DFT results

crystal, case, method, remark, result
SiH2(NHtBu)2 adsorbed on α-quartz SiO2(0001) with 9.7 geminal silanols per nm², "coverage 0.70 per nm², intact", r2SCAN+rVV10, this method missed its lab check, adsorption energy (negative if bound) -0.89 eV
hydroxylated m-ZrO2(-111) surface (4.5 bridging OH/nm²), "reaction O-H* + Ru(dmpd)2 → O-Ru(dmpd)* + Hdmpd (Ru(dmpd)2 = bis(2,4-dimethylpentadienyl)ruthenium), 1.33 nm² cell", rev-vdW-DF2//r2SCAN+rVV10, not checked against measurements, "reaction energy (from the separated reactants to the adsorbed products) -0.29 eV; reaction energy (from the separated reactants to the separated products) 0.96 eV; reaction energy (from the separated reactants to the separated products, with the surface annealed) 0.23 eV; desorption energy of the gaseous product 1.24 eV"
"rearranged form of bare monoclinic HfO2(001), after replacing 5.7 O per nm² by S", 1.05 nm² cell, r2SCAN+rVV10, "a rebuilt layer, which a real surface needn't reach", number of broken back bonds in the cell 2
"the aqueous cleavage of the Si-O bond of Si(CH3)-O at a corner of the cage Si4O6, whose other corners bear H (a cluster model of a low-k organosilicate) by HF", "3 further explicit waters, etchant at 1 mol/L, associative path", ωB97M-V/SMD//B3LYP-D4, this method missed its lab check, gas-phase electronic part of the Gibbs energy barrier at 25 °C 5.0 kJ/mol; continuum solvation part of the Gibbs energy barrier at 25 °C -1.8 kJ/mol; zero-point part of the Gibbs energy barrier at 25 °C 3.0 kJ/mol; thermal enthalpy part of the Gibbs energy barrier at 25 °C 0.4 kJ/mol; entropic (-TΔS) part of the Gibbs energy barrier at 25 °C 51.9 kJ/mol
the first transition state in the aqueous cleavage of the Ge-O bond of Ge(OH)F2-OGe(OH)3 (a cluster model of GeO2) by HF with H3O⁺, "3 further explicit waters, etchant at 1 mol/L, its parts already together, associative path; at this point: Ge-F forms and H transfer", ωB97M-V/SMD//B3LYP-D4, -, Ge-O Wiberg bond order (bond to the leaving group) 0.80; intrinsic atomic orbital charge on the central Ge 1.90 e; intrinsic atomic orbital charge on the leaving O -0.92 e; Ge-F Wiberg bond order (forming bond) 0.08
gaseous ZnH(NEtMe)⁻, "doublet, anion of: (ethylmethylamido)hydridozinc", ωB97X-D3(BJ), the ion is at best metastable, Zn-H distance (center to ligand) 1.619 Å; Zn-N distance 1.927 Å; H-Zn-N angle 130 degrees
thermal atomic layer deposition of molybdenum from Mo(N(CH3)2)4 and CH3OH on the Mo(110) surface, "doses: 10 Pa for 2 s then 100 Pa for 10 s, with 5 s purges", a mean-field microkinetic model on optB88-vdW//rev-vdW-DF2 (worse than guessing on published processes), "this model missed its lab check; the model has no sink for the precursor's carbon, so any that stays limits growth; saturation is unsure, as dense layers rebuild the surface; no growth of Mo, with solid C favoured; that may be false, as this functional puts deposition too far uphill; not yet steady", net Mo growth per cycle (200 °C) 0.00 atoms/nm²
Σ25(710)[001] symmetric tilt GB in fcc Rh, -, PBEsol, not checked against measurements, work of separation 4.25 J/m²